DFT results

Within r²SCAN shifted to the HSE06 gap, Cu2 S2 Te1 Zr1 (space group C2/m, No. 12) is found to have a theoretical absorption onset energy minus bandgap of 0.22 eV, an absorption threshold for vertical transitions at α = 10 μm⁻¹ of 1.37 eV, an α_direct at λ = 589 nm of 16 per μm and a limiting efficiency of a 0.5-micrometre-thick solar cell based on the direct absorption spectrum of 19.0 %.
Cu4 La3 Zn4 (space group Immm, No. 71) was studied in DFT-r2SCAN, where its interband ε2 at 0.5 eV equals 124, its interband ε2 at 0.75 eV equals 77, its interband ε2 at 1 eV equals 43, its interband ε2 at 1.25 eV equals 27, its interband ε2 at 1.5 eV equals 17 and its interband ε2 at 2 eV equals 10.
Y2CuZn2 (space group C2/m) was studied in DFT-r2SCAN, where its Y 4d partial density of states at the Fermi level per eV per Y atom equals 1.10, its Cu 3d partial density of states at the Fermi level per eV per Cu atom equals 0.10 and its Zn 3d partial density of states at the Fermi level per eV per Zn atom equals 0.013.
Within DFT-HSE06, O3 Ti2 (space group C2/m, No. 12) is found to have a theoretical smallest valence-to-conduction band separation at the same k-point of 1.93 eV.
Within DFT-r2SCAN, Ga2 Pd9 Pt1 (space group P4/mmm, No. 123) is found to have a Fermi-level density of states g(EF) in the presence of SOC of 0.89 per eV per atom.
Cs3TlNp3Se8 (space group R-3m) was studied in r²SCAN+rVV10, where its Cs 5p electron count per atom (filled states) equals 6.0, its normalized first moment of the occupied Cs 5p projected density of states about the VBM equals -9.04 eV, its Tl 6s electron count per atom (filled states) equals 1.6, its normalized first moment of the occupied Tl 6s projected density of states about the VBM equals -4.92 eV, its Tl 6p electron count per atom (filled states) equals 1.3 and its Np 6d electron count per atom (filled states) equals 2.1.
Within r²SCAN+U, BaCaCoF6 (space group P-31c) is found to have a C11 of 89.4 GPa, a C12 of 53.8 GPa, a C13 of 49.1 GPa, a C33 of 63.2 GPa, a C44 of 31.0 GPa and a C15 of 9.4 GPa.
Within DFT-r2SCAN, Ca2 Cu1 Pd1 (space group P2_1/m, No. 11) is found to have a NN Pd–Cu separation of 2.56 angstrom and a NN Ca–Cu separation of 3.01 angstrom.
Within DFT-r2SCAN, Ag1 F6 In1 Sr1 (space group P4_2nm, No. 102) is found to have an Ag 4d electron count per atom (filled states) of 10, a normalized first moment of the occupied Ag 4d projected density of states about the VBM of -0.66 eV, an In 5s electron count per atom (filled states) of 0.4, a normalized first moment of the occupied In 5s projected density of states about the VBM of -6.28 eV, an In 5p electron count per atom (filled states) of 0.5 and a normalized first moment of the occupied In 5p projected density of states about the VBM of -4.70 eV.
Fe6 Ge1 Y12 (space group Im-3, No. 204) was studied in DFT-r2SCAN, where its net magnetization equals 0.22 T and its P(EF) equals -12 %.
Sc1 Y3 Zn2 (space group Pmc2_1, No. 26) was studied in DFT-r2SCAN, where its plasma frequency equals 1.31 eV, its root-mean-square Fermi velocity equals 2.43 ×10⁵ m/s, its resistivity–mean free path product (ρλ) equals 75.1 ×10⁻¹⁶ Ω m², its minimum plasma frequency equals 1.17 eV, its max. plasma freq. equals 1.46 eV and its resistivity scaling figure of merit ρλ for the best axis equals 59.3 ×10⁻¹⁶ Ω m².
As1 Ba1 Ir1 (space group P2_13, No. 198) was studied in r²SCAN+rVV10, where its bandgap calculated with spin–orbit coupling (SOC) equals 0.00 eV.
Within DFT-r2SCAN, C2 Mn3 (space group R-3c, No. 167) is found to have a Mn 3d electron count per atom (filled states) of 5.6, a barycentre of the filled part of the Mn 3d band referenced to the Fermi energy of -2.81 eV, a C 2p electron count per atom (filled states) of 3.4 and a barycentre of the filled part of the C 2p band referenced to the Fermi energy of -5.25 eV.
P2 Pd2 Sr1 (space group I4/mmm, No. 139) was studied in DFT-r2SCAN, where its interband ε2 at 0.5 eV equals 12, its interband ε2 at 0.75 eV equals 9.2, its interband ε2 at 1 eV equals 11, its interband ε2 at 1.25 eV equals 13, its interband ε2 at 1.5 eV equals 11 and its interband ε2 at 2 eV equals 13.
CrNi5As (space group P4/mmm) was studied in DFT-r2SCAN, where its ΔEf equals -0.1 eV per atom.
Ca1 Co1 F5 (space group P2_1/c, No. 14) was studied in r²SCAN+U, where its NN Co–F separation equals 1.84 angstrom and its NN Ca–F separation equals 2.21 angstrom.